Calculated properties

the study of a defect in HSE06 (on r²SCAN's structures) predicts that a La atom occupying a Ca lattice site in scheelite calcium wolframate has an EC − ED of the dopant (HSE06) of 0.75 eV and a HSE06 energy separation between the deepest defect level and the nearest band edge of 0.75 eV.